At the BEEF-vdW on rescaled rev-vdW-DF2 geometries level, subsurface H_i beneath Al/Ru-terminated RuAl(110) (weakest-bound of 8 H_ads per cell (10.5 nm⁻²) taken to its lowest-energy site with depth between 2.15 and 4.3 Å, the rest remaining H_ads) (remark: the same calculation in rev-vdW-DF2 missed its lab check on pure metals) shows an E_rel with respect to H_ads of 0.93 eV.